| formula | symmetry | case | functional | result | observed |
|---|---|---|---|---|---|
| LiScSi2O6 clinopyroxene | C2/c, #15 | nitrogen-for-oxygen substitution (4-fold site), 1 in 24 | hybrid DFT (HSE06) | computed widest gap near the Fermi level 3.345 eV; computed gap between filled and empty levels 2.990 eV; net spin moment of the cell 1 μB; largest spin moment on one atom 0.602 μB | - |
| NaBaGaF6 | P312, #149 | - | DFT (r2SCAN) | computed widest gap near the Fermi level 7.102 eV; computed gap between filled and empty levels 7.102 eV | - |
| β-selenium dioxide | - | tin-for-selenium substitution (site 1 of 2), 1 in 16 | TASK | computed widest gap near the Fermi level 3.619 eV; computed gap between filled and empty levels 3.619 eV | - |
| 2H-aluminum nitride | - | lithium-for-aluminum substitution, 1 in 36 | HISS | computed widest gap near the Fermi level 4.070 eV; computed gap between filled and empty levels 0.000 eV; net spin moment of the cell 2 μB; largest spin moment on one atom 0.627 μB | undoped AlN (P63mc): band gap 6.02 eV (298 K, direct) |